First-principles data

Sr4BiNTe (I4mm) by r2SCAN+rVV10 and r2SCAN => stiffness coefficient c$_{11}$ 83.1 GPa, stiffness coefficient c$_{12}$ 14.4 GPa, stiffness coefficient c$_{13}$ 28.1 GPa, stiffness coefficient c$_{33}$ 69.5 GPa, stiffness coefficient c$_{44}$ 20.2 GPa, stiffness coefficient c$_{66}$ 31.5 GPa
Ca$_{2}$Se$_{4}$Si (Pnma, #62), for T = 300 K by r2SCAN+rVV10 => third- to second-order force ratio F$_{3}$/F$_{2}$ in percent at classical thermal displacements 19, percent of heat-carrying phonon scattering due to four-phonon processes 11, coherence contribution to lattice thermal conductivity in percent 9
Zr2GeSiTe2 (P-4m2) by r2SCAN meta-GGA => resistivity ρ$_{a}$ at T = 300 K 13 micro-ohm cm, ρ (I ∥ c) at 300 K 150 micro-ohm cm
dithorium oxide phosphate (Th$_{2}$O(PO$_{4}$)$_{2}$) (Cmce, #64) by r2SCAN meta-GGA => enthalpy of formation -3.29 eV atom⁻¹
cesium tetrachlorozincate (Cs$_{2}$ZnCl$_{4}$) (Pnma, #62) by r2SCAN+rVV10 => root mean square displacement (RMSD) of Cs along the crystallographic a axis at 298 K 0.164 Å, √⟨u_b²⟩ of Cs at 298 K 0.179 Å, rms displacement of Cs along c at 298 K 0.201 Å, root mean square displacement (RMSD) of Zn along the crystallographic a axis at 298 K 0.147 Å, √⟨u_b²⟩ of Zn at 298 K 0.150 Å, rms displacement of Zn along c at 298 K 0.148 Å
LaIr3Ge2 (P6/mmm) by r2SCAN meta-GGA => wavenumber of the most intense Raman band 218 cm^-1
Al2SiTe (I-42d), at 600 K by r2SCAN+rVV10 => upper cut-off frequency enclosing 50% of the integrated spectral thermal conductivity κ(ω) for 100 nm grains 62 cm^-1, upper cut-off frequency enclosing 90% of the integrated spectral thermal conductivity κ(ω) for 100 nm grains 137 cm^-1
L12 Rh$_{3}$Ta by PBEsol + SOC => electron-phonon coupling strength 0.23, share of the total EPC constant due to the three lowest-frequency phonon branches 16 %, SC transition temperature (Tc) 0.00 K, superconducting Tc from anisotropic theory 0.00 K, renormalized Sommerfeld coefficient γ$_{0}$(1 + λ$_{ep}$) 5.7 mJ/(K² mol of formula units), DOS at E$_{F}$ summed over both spin channels 0.49 per eV per atom